Simulation summary

Within r2SCAN, MgWPt6 (P4/mmm) is found to have a V_zz at the Mg nucleus of 0.34 ×10²¹ V/m², a (V_xx − V_yy)/V_zz at the Mg site of 0.00, an abs(C_Q) for Mg of 1.62 MHz, a highest zero-field quadrupole resonance frequency of the Mg nuclei of 0.487 MHz, a V_zz at the W nucleus of 2.35 ×10²¹ V/m² and a (V_xx − V_yy)/V_zz at the W site of 0.00.
EuNiGe (P2₁/c) was studied in r2SCAN, where its Eu 5d partial density of states at the Fermi level per eV per Eu atom equals 0.26, its Eu 4f partial density of states at the Fermi level per eV per Eu atom equals 0.78, its Ni 3d partial density of states at the Fermi level per eV per Ni atom equals 0.30, its Ge 4s partial density of states at the Fermi level per eV per Ge atom equals 0.020 and its Ge 4p partial density of states at the Fermi level per eV per Ge atom equals 0.27.
Within r²SCAN+U, CaZnNiF₆ (P4₂nm) is found to have an energy separation to the next valence band of the same spin of 0.00 eV.
UHSI (R3m) was studied in r²SCAN+rVV10, where its nearest-neighbour U–H distance equals 2.27 Å, its nearest-neighbour U–S distance equals 2.72 Å and its nearest-neighbour H–I distance equals 3.06 Å.
Within r2SCAN, La₂Pd₃Ga₄Al (P4̄m2) is found to have a number of 5d electrons per lanthanum atom in filled states of 2.0, a barycentre of the filled part of the La 5d band referenced to the Fermi energy of -2.30 eV, a number of 4f electrons per lanthanum atom in filled states of 0.2, a barycentre of the filled part of the La 4f band referenced to the Fermi energy of -1.67 eV, a number of 4d electrons per palladium atom in filled states of 9.2 and a barycentre of the filled part of the Pd 4d band referenced to the Fermi energy of -3.38 eV.
Within r²SCAN+U+rVV10, Rb₃K₃MnBr₈ (R3̄m) is found to have an average volume per atom of 38 Å³ per atom.
Y₁₁Mg₉Pd₄ (Cmmm) was studied in r2SCAN, where its mean atoms-in-molecules (AIM) basin volume for Y equals 21.2 Å^3, its mean atoms-in-molecules (AIM) basin volume for Mg equals 24.7 Å^3 and its mean atoms-in-molecules (AIM) basin volume for Pd equals 38.0 Å^3.
Within r2SCAN, AgZrF₅ (Immm) is found to have a mean Bader effective charge Q_B of Ag of 0.84 e, a mean Bader effective charge Q_B of Zr of 2.88 e and a mean Bader effective charge Q_B of F of -0.75 e.
AuGe(PO₄)₂ (C2/m) was studied in r2SCAN, where its E_hull equals 82 meV per atom, its cohesive energy (E_coh) equals 4.83 eV atom⁻¹, its ρ equals 5.29 g/cm³ and its formation energy with SOC equals -1.766 eV atom⁻¹.
Within r2SCAN, Ti₂GeSi₃ (C222₁) is found to have an interband contribution to ε_2 at 0.5 eV of 22, an interband contribution to ε_2 at 0.75 eV of 25, an interband contribution to ε_2 at 1 eV of 25, an interband contribution to ε_2 at 1.25 eV of 25, an interband contribution to ε_2 at 1.5 eV of 23 and an interband contribution to ε_2 at 2 eV of 20.
LaCuGa₅ (P4/mmm) was studied in r2SCAN, where its V_zz at the La nucleus equals 1.67 ×10²¹ V/m², its (V_xx − V_yy)/V_zz at the La site equals 0.00, its abs(C_Q) for La equals 8.31 MHz, its highest zero-field quadrupole resonance frequency of the La nuclei equals 1.78 MHz, its V_zz at the Cu nucleus equals -0.82 ×10²¹ V/m² and its (V_xx − V_yy)/V_zz at the Cu site equals 0.00.
C₈H₇N₃O₃S (P1̄) was studied in r²SCAN+rVV10, where its number of 2p electrons per nitrogen atom in filled states equals 3.4, its occupied N 2p band center relative to the valence band maximum equals -4.29 eV, its number of 3p electrons per sulfur atom in filled states equals 3.7 and its occupied S 3p band center relative to the valence band maximum equals -3.71 eV.